{"formula": "Na2ZnSiO4", "sg": "Pc", "xc": "r2SCAN", "ion-clamped dielectric constant (r²SCAN)": 2.64}
{"formula": "HfPbCl6", "sg": "P-31c, #163", "xc": "r2SCAN", "ion-clamped dielectric constant (r²SCAN)": 3.87}
{"formula": "BiCa4Br5", "sg": "C2/m, #12", "xc": "r2SCAN", "ion-clamped dielectric constant (r²SCAN)": 4.06}
{"formula": "CuAu-ordered copper aluminum disulfide", "xc": "r2SCAN", "ion-clamped dielectric constant (r²SCAN)": 5.96}
{"formula": "Mo2LuCsO8", "sg": "P-3m1, #164", "xc": "r2SCAN", "ion-clamped dielectric constant (r²SCAN)": 2.74}
{"formula": "alpha-lead tin fluoride", "xc": "r2SCAN", "ion-clamped dielectric constant (r²SCAN)": 3.57}
{"formula": "B3P", "sg": "R-3m, #166", "xc": "r2SCAN", "ion-clamped dielectric constant (r²SCAN)": 6.30}
{"formula": "Rb3SbO2Cl4", "sg": "P4/mbm, #127", "xc": "r2SCAN", "ion-clamped dielectric constant (r²SCAN)": 3.13}
{"formula": "Ca3C3Cl2", "sg": "C2/m, #12", "xc": "r2SCAN", "ion-clamped dielectric constant (r²SCAN)": 4.33}
{"formula": "cubic double perovskite BiNaRb2F6", "xc": "r2SCAN", "ion-clamped dielectric constant (r²SCAN)": 2.21}
{"formula": "dolomite-type SrSnB2O6", "sg": "R-3, #148", "xc": "r2SCAN", "ion-clamped dielectric constant (r²SCAN)": 3.01}
{"formula": "KCuF4", "sg": "I4/mcm", "xc": "r2SCAN", "ion-clamped dielectric constant (r²SCAN)": 2.29}